Relaxed structures from a DFT study of a free-standing (001) film of 6 cation layers cut from polar orthorhombic (Pca21) Hf0.5Zr0.5O2; polar axis c, Hf and Zr in alternate planes, with 4 H2O taken up on each face per 26 Å² cell, faces named by its polarization as cut

They can include metastable forms, forms that only their symmetry keeps from distorting, and reference structures, such as a clean host or a free molecule. Many lattices were held, and may come from another functional. Learned potentials proposed many of the starting structures, and made any amorphous part.

A film (16 H, 6 Hf, 32 O and 6 Zr atoms), relaxed in r2SCAN+rVV10:
60
Lattice="5.0381 0 0 -0.0016 5.2489 0 0 0 35.3" pbc="T T F"
H 2.543 5.132 7.001
O 1.715 0.018 7.468
H 1.309 4.368 7.539
H 0.945 1.896 7.57
O 0.698 2.78 7.884
H 0.406 2.643 8.822
H 2.068 0.333 9.219
H 2.597 2.938 9.205
O 2.86 3.091 10.119
O 2.13 0.448 10.186
H 4.068 4.254 10.272
H 0.977 1.595 10.41
O 0.317 2.328 10.505
O 4.734 4.935 10.514
Zr 3.629 1.391 11.395
Hf 1.392 4.035 11.419
O 2.323 2.464 12.524
O 2.695 5.082 12.565
O 4.86 1.094 13.028
O 0.164 3.724 13.031
Zr 1.089 2.196 14.174
Hf 3.961 4.827 14.185
O 2.523 0.952 15.144
O 2.542 3.594 15.132
O 0.023 0.778 15.571
O 0.007 3.421 15.573
Zr 3.598 2.175 16.529
Hf 1.458 4.798 16.522
O 2.254 3.2 17.644
O 2.775 0.569 17.67
O 4.775 2.038 18.217
O 0.255 4.668 18.192
Hf 3.98 0.439 19.338
Zr 1.079 3.064 19.334
O 2.525 1.814 20.288
O 2.544 4.457 20.282
O 0.026 1.644 20.729
O 0.005 4.288 20.721
Hf 1.45 0.412 21.676
Zr 3.607 3.038 21.681
O 2.704 1.498 22.834
O 2.326 4.128 22.816
O 0.198 0.18 23.312
O 4.839 2.795 23.332
Hf 3.94 1.233 24.461
Zr 1.109 3.856 24.459
O 2.842 2.932 25.348
O 2.229 0.323 25.352
H 1.538 1.015 25.468
H 3.522 3.634 25.471
O 0.357 2.197 25.706
O 4.679 4.842 25.697
H 0.549 2.188 26.66
H 4.477 4.841 26.651
H 2.465 2.541 27.064
H 2.595 5.176 27.071
O 2.017 2.465 27.934
O 3.06 5.087 27.931
H 2.344 1.624 28.299
H 2.739 4.241 28.29
